We ran r²SCAN on Pr2C2H (C2/c) and found that its resistivity at 300 K of a square wire 8 nm wide in r2SCAN, with any correction for spin-orbit coupling is 112.5 μΩ cm, its Drude lifetime of the electrons at 300 K in r2SCAN, with any correction for spin-orbit coupling is 12.5 fs, its phonon-limited resistivity at 77 K by Ziman's formula is 10.78 μΩ cm, its plasma energy in r2SCAN, with any correction for spin-orbit coupling is 2.33 eV, its rise of the phonon-limited resistivity with temperature at 300 K in r2SCAN, with any correction for spin-orbit coupling is 0.408 % per K and its ratio of the highest to the lowest resistivity by direction in r2SCAN, with any correction for spin-orbit coupling is 2.44.